Computed values

With r²SCAN on r²SCAN+rVV10 geometries, we obtain for W-site-doped 2H-WSe2 (P63/mmc) with an atomic ratio Nb/(W + Nb) of 2% (3.2×10²⁰ cm⁻³) (bulk layered crystal, periodic array of neutral dopants, at the undoped r2SCAN+rVV10 lattice, no spin-orbit coupling) (remark: not checked against measurements) a band velocity relative to the undoped band's (corrected for the array's band folding, at the Fermi surface) of 0.97, a spectral weight kept by the unfolded band (at the Fermi surface) of 84 %, a share of the band on Nb (at the Fermi surface) of 5.1 % and a share of the band on the replaced atom before doping (at the Fermi surface) of 1.4 %.